Simulation summary

rev-vdW-DF2 predicts that the band of the bend of OH bonded to Hf and Si (one mode per cell) at the reacting site after the step O-H* + HfCl4 → O-HfCl3* + HCl on a-SiO$_2$ with 4.1 surface OH sites per nm² (1.5 nm² supercell) (remark: not checked against measurements; one small patch, and a learned potential made the glass; the product may have lower forms) has an infrared intensity per cell for polarization perpendicular to the surface of 75 km/mol.
r²SCAN+rVV10 gives the band of the bend of SiH bonded to three Si (mixed with the twist of SiH2 bonded to C and Si; 5 modes per cell) at the reacting site before the step SiH2CH3* → SiH* + CH4(g) (at two bonded surface atoms (Si-SiH2CH3 and Si-H)) on otherwise H-terminated Si(110) (1.3 nm² supercell) (remark: not checked against measurements; this method's intensities are noisy on Si and Ge, and weak ones by twofold or more) an infrared intensity per cell for polarization perpendicular to the surface of 2.5 km/mol.